DFT results

α-HgS by PET-MAD-S 1.6+D3(BJ) (machine-learned potential) -> lowest optical phonon at the zone centre (negative if imaginary) 38.90 cm⁻¹
orthorhombic Sr4Ir2Pt2CN3 [Fmmm] by r²SCAN+SOC -> energy of formation -0.69 eV/atom
Sr2LuPO6 [Fm-3m], started as C2/m by DFT-HSE06 -> calculated smallest direct gap 6.669 eV, energy relative to the Fm-3m structure 0.00 meV/atom
tetragonal HfPd2Ag [P4/mmm] by DFT-PBEsol -> lowest optical phonon at the zone centre (negative if imaginary) 54.59 cm⁻¹
orthorhombic Hf2PbSiO8 [Cmm2] by DFT-r2SCAN -> energy of formation -2.72 eV/atom
tetragonal CaCo2SiGe [I4mm] by optPBE-vdW -> energy of formation -0.55 eV/atom
Sr2SnPbBr8 [C2/m] by DFT (LDA) -> bulk modulus 29 GPa
CrB-type YSi, +1.6% [100] uniaxial strain, lateral dimensions fixed by OFR2 -> density of states within about 0.2 eV of the Fermi level 0.504 states/eV per atom, mean Fermi velocity 4.526 10⁵ m/s, energy relative to the unstrained cell 2.572 meV/atom, uniaxial stress, positive in tension 2.676 GPa